At the LAK on r2SCAN geometries level, an In atom (bonded to 6 O; 2.65 Å from the defect) at interstitial H (charge -1; as a hydroxyl; nearest metals In at 2.5 Å, In at 2.7 Å, In at 2.8 Å, In at 2.8 Å and In at 3.1 Å) in amorphous In-Zn-O with In:Zn = 1:1 (remark: such values missed their lab check, which had only other elements; a learned potential made the glass; it may ionize in a larger cell; metals trap two of the electrons, and in HSE06 such forms are almost never as stable as charge +1) shows a ¹¹⁵In quadrupole coupling C_Q (eQV_zz/h) of 141 MHz.